Simulation summary

PbZn2S3 (space group P-3m1, trigonal) | DFT (LDA) (remark: doubtful: it includes the strain energy of another functional's geometry) | formation energy -0.57 eV per atom
Sb2SSeTe (space group C2/m, monoclinic) | vdW-DF2 | formation energy -0.25 eV per atom
In3P2Sb (space group I4/mmm, tetragonal), at 3 GPa | DFT (LDA) | density of states within about 0.2 eV of the Fermi level 0.507 states/eV per atom
FeInF6 (space group R-3m) | DFT-PBEsol (remark: not the ground state; doubtful) | density 5.352 g/cm³ | lattice constant c 6.999 Å